crystal	symmetry	method	bulk modulus [GPa]
ordered Sc3SbTe1.5Se0.5	C2/m, No. 12	DFT-r2SCAN	69
InS (indium monosulfide)	R3m, No. 160	r²SCAN+rVV10	31